r2SCAN run on La3Ag2Zn2 (space group Immm, No. 71) finished: G = 17.2 GPa, elastic modulus (E) = 45.9 GPa, Poisson ratio = 0.34, ρ_calc = 6.99 g/cc, bulk modulus of elasticity = 44.7 GPa, universal anisotropy index A^U = 1.3
r2SCAN run on La2CoAgN (space group P4/mmm, No. 123) finished: CIELAB lightness L* = 76, a* = -1, colour coordinate b* = 5, chroma in the CIE L*a*b* colour space = 5
r2SCAN run on Zr3CoGa (space group C2/m, No. 12) finished: Zr 4d electron count per atom (filled states) = 3.1, normalized first moment of the occupied Zr 4d projected density of states about E_F = -1.70 eV, Co 3d electron count per atom (filled states) = 7.9, normalized first moment of the occupied Co 3d projected density of states about E_F = -2.21 eV, Ga 4s electron count per atom (filled states) = 1.1, normalized first moment of the occupied Ga 4s projected density of states about E_F = -6.66 eV
r2SCAN run on MnRuZn2 (space group I4/mmm) finished: Mn 3d contribution to N(E_F) in states per eV per Mn atom = 0.29, Ru 4d contribution to N(E_F) in states per eV per Ru atom = 0.55, Zn 3d contribution to N(E_F) in states per eV per Zn atom = 0.007
r2SCAN+rVV10 run on OsBr6F2 (space group P21/c, No. 14) finished: E above hull = 48 meV/atom, cohesive energy = 2.70 eV atom⁻¹, ρ_calc = 4.91 g/cc, formation energy per atom including spin-orbit coupling = -0.554 eV atom⁻¹
r2SCAN run on NdAlH6 (space group R-3m, No. 166) (remark: 4f levels left out) finished: band-gap shift per unit pressure = 18.5 meV/GPa, theoretical bandgap volume deformation potential α_V = -1.34 eV, theoretical volume deformation potential of the minimum direct band gap = -0.49 eV, bulk modulus of elasticity = 72.5 GPa
r2SCAN run on Hf3IrSi3 (space group C2/m, No. 12) finished: theoretical band gap with SOC = 0.00 eV
r2SCAN run on RhPt2 (space group P-3m1, No. 164) finished: spectral reflectance R(λ) at 450 nm = 72 %, spectral reflectance R(λ) at 550 nm = 76 %, spectral reflectance R(λ) at 633 nm = 79 %, spectral reflectance R(λ) at 650 nm = 80 %
r2SCAN+rVV10 run on Rb4Ba2SnP4 (space group Cc), 119Sn Mössbauer spectrum finished: isomer shift (IS) at the Sn site relative to CaSnO3 or SnO2 = 1.52 mm/s, Sn quadrupole splitting = 0.31 mm/s, principal EFG component V_zz at the Sn site = -3.42 ×10²¹ V/m², Sn quadrupolar asymmetry parameter η_Q = 0.72
r2SCAN+rVV10 run on CoRhSe4 (space group P2/m, No. 10) finished: E_f = -0.37 eV atom⁻¹
r2SCAN run on Ca8Mg2Rh (space group C2/m, No. 12) finished: Rh 4d electron count per atom (filled states) = 9.1, normalized first moment of the occupied Rh 4d projected density of states about E_F = -1.89 eV
r2SCAN run on Sc5PdAl4 (space group P4/mmm, No. 123) finished: E_f = -0.56 eV atom⁻¹